First-principles data

a-WO3 surface (4.1 OH nm⁻²) representing the native oxide of tungsten, reaction H2 → H* + H*, 1.46 nm² cell
functional: r²SCAN+rVV10
remark: one patch of a glass that a learned potential made
H–O separation at the saddle point for the bond that forms: 1.17 angstrom
H–W separation at the saddle point for the bond that forms: 1.90 angstrom
transition-state distance of the cleaved H-H bond: 1.07 angstrom
minimum possible magnitude of the transition state's imaginary frequency: 1193 cm^-1

Si–F bond cleavage in Si(OH)2F-F by H2O in aqueous solution, 3 further explicit waters, in pure water, associative path
functional: LC-ωPBE-D3(BJ)/SMD//B3LYP-D4
remark: this method missed its lab check
Gibbs energy change ΔG for forming the prereaction complex from the separated reactants at 25 °C: 6.8 kJ/mol
free energy of the Si–O bond-forming transition state TS1 relative to the isolated reactants at 25 °C: 29.0 kJ/mol
ΔG(INT1, adduct) at 25 °C relative to separated reactants: 13.9 kJ/mol
G_rel of the 2nd TS (H transfer, 25 °C, reference: reactants at infinite separation): 23.1 kJ/mol
ΔG(separated reactants → adduct Int2) at 25 °C: 25.3 kJ/mol
Gibbs energy ΔG at 25 °C of the third TS referenced to the separated reactants (Si–F bond rupture accompanied by 2 hydrogen transfers): 43.9 kJ/mol

SiHCH3* → SiCH3* + H* on the Si-terminated TaSi2(10-12) surface
functional: RPBE//rev-vdW-DF2
remark: not checked against measurements; the surface itself rearranges
ΔE_rxn (species adsorbed separately): -0.17 eV

perovskite-type SrTiO3 with 1 Zn on the Ti sublattice and 1 vacancy on the O sublattice per 4 formula units, lowest arrangement found, stress-free, space group Cm
functional: DFT (PBEsol)
remark: not checked against measurements
lowest optical phonon frequency ω(Γ) for the 19-atom cell with no LO-TO correction: 51 cm^-1
frequency of the hardest optical Γ mode in the 19-atom cell with no LO-TO correction: 850 cm^-1

Zr + Cs system (two neutral atoms in free space), lowest electronic state found, spin-unrestricted
functional: scalar-relativistic r²SCAN
⟨S^2⟩ at 1.4 Å separation: 8.77
⟨S^2⟩ at 1.5 Å separation: 8.76
⟨S^2⟩ at 1.6 Å separation: 8.76
⟨S^2⟩ at 1.8 Å separation: 3.77
⟨S^2⟩ at 2 Å separation: 3.78
⟨S^2⟩ at 2.2 Å separation: 3.78

ζ-diniobium pentoxide, chlorine on the oxygen site (ClO), on the 8f site with 2 Nb neighbours at a mean 1.94 Å, with the pure elements as reservoirs
functional: r²SCAN with HSE06 band edges
remark: not converged with the cell's size; not checked against measurements
formation energy for E_F in the middle of the band gap: 1.62 eV
energetically most favorable charge state, Fermi level halfway between VBM and CBM: 1 e

In-Zn-O in the amorphous phase (In:Zn at. ratio 1:3), O atom (bonded to 3 In and 1 Zn at 2.07 to 2.39 Å), defect-free, quenched sample 1
functional: LAK on r²SCAN geometries
remark: such values missed their lab check; a learned potential made the glass
¹⁷O NMR quadrupolar coupling parameter C_Q: -3.99 MHz

bare TiN(100), tricarbonyl(2,3-dimethylbutadiene)ruthenium adsorbed on a full inhibitor layer of 3-hexyne (bound by hexyne → C6H9* + ½ H2; 2.8 per nm²), less one molecule per cell,, 1.78 nm² cell
functional: rev-vdW-DF2//r²SCAN+rVV10
remark: not checked against measurements; its electronic state is in doubt; the adsorbed precursor has a lower state, perhaps behind a barrier
ΔE_ads for the molecularly adsorbed state (negative = stable): -0.76 eV

HfO2 on In3GaZn2O8 (both amorphous), N on O's site with added H (charge 0; 2.4 Å into the amorphous In3GaZn2O8 from the interface; nearest its centre are H at 0.5 Å, N at 0.5 Å and Zn at 2.1 Å) in a stack
functional: PBEsol on HSE06 geometries
remark: atoms' shifts narrowly missed their lab check; one small model of the interface; a lower structure may be missing
change in O 1s binding energy on introducing the defect (initial-state model, single atom, higher in value of 2 kinds of site 2.9 Å from the defect centre): 0.08 eV
change in initial-state O 1s binding energy caused by the defect at one atom 3.2 Å from its centre: -0.08 eV
change in initial-state O 1s binding energy caused by the defect at one atom 3.3 Å from its centre: 0.04 eV
change in initial-state Hf 4f binding energy caused by the defect at one atom 3.5 Å from its centre: -0.01 eV
change in O 1s binding energy on introducing the defect (initial-state model, 2-atom average at 3.5 Å from the defect centre): 0.10 eV
change in initial-state O 1s binding energy caused by the defect at one atom 3.6 Å from its centre: 0.06 eV

H_i defect in amorphous In-Ga-Zn oxide, cation ratio In:Ga:Zn = 4:1:1, 174-atom sample no. 7
functional: r²SCAN + transition-state theory
remark: a learned potential made the glass; not checked against measurements
H/D diffusivity ratio, D_H/D_D, at 100 °C: 2.2
H/D diffusivity ratio, D_H/D_D, at 200 °C: 1.8
H/D diffusivity ratio, D_H/D_D, at 300 °C: 1.6
H/D diffusivity ratio, D_H/D_D, at 400 °C: 1.5

cubic Mo (molybdenum) in Im-3m, unsupported (100) film with a thickness of 1.1 nm, made, 7 atomic layers, with 10.1 H atoms/nm² adsorbed in an ordered layer on the top face, 300 K, current along [011]
functional: PBEsol on rescaled r²SCAN geometries
remark: not checked against measurements; for the clean film: functionals differ widely on its moments
G_bal/G_bal,clean along the same crystal direction: 0.828

initially bare wurtzite-structure ZnO(10-10) in which each of 1.5 O per nm² has been replaced by 2 Cl, 1.34 nm² cell
functional: r²SCAN+rVV10
initial-state mean Bader charge of the surface zinc atoms that go on to bond 1 added Cl: 1.27 e
average Bader charge on surface Zn atoms with 1 added Cl, after surface modification: 1.26 e
average backbond length to O before the modification for surface Zn bound to 1 of the added Cl (intact backbonds only): 1.932 angstrom
mean bond distance from surface Zn carrying 1 added Cl to its back-bonded O neighbours, intact bonds, after modification: 1.970 angstrom

gas-phase reaction TiEtCl3 → TiCl3 + Et
functional: a collision-limit estimate on PBE0-D3(BJ)
remark: not checked against measurements
upper limit of log10 k∞ (k∞ in s⁻¹) at 200 °C: -2.8
upper limit of log10 k∞ (k∞ in s⁻¹) at 300 °C: 1.0
upper limit of log10 k∞ (k∞ in s⁻¹) at 400 °C: 3.7

Sc single atom on freestanding graphene with a one-hexagon pore whose 6 edge atoms are singly passivated by H, where it lands
functional: r²SCAN+rVV10
remark: this method missed its lab check
distance from the sheet's mid-plane: 1.77 angstrom

bare amorphous InGaZnO4, F atom (bonded to Xe, and to Ga of the surface) of intact adsorbed XeF2, coverage 0.86 per nm²
functional: PBEsol ΔSCF on r²SCAN+rVV10 geometries
remark: its lab check passed, but had no case like this; one small patch, and a learned potential made the glass; at best metastable, as a reacted form is lower; less sure, as electrons probably drifted into a level that the hole pulls down
F 1s XPS binding energy referred to the vacuum level of the surface before adsorption and calibrated to a single measured peak: 691.06 eV

hexagonal titanium aluminum nitride (Ti2AlN) in P6_3/mmc, hydrogen trapped by the aluminum vacancy, H next to 3 Ti
functional: PBEsol on rescaled r²SCAN geometries
remark: not checked against measurements
interstitial H–vacancy binding energy without zero-point correction (positive = attractive): 1.12 eV
H–vacancy binding energy (relative to interstitial H, positive for attraction, with r2SCAN ZPE correction): 1.08 eV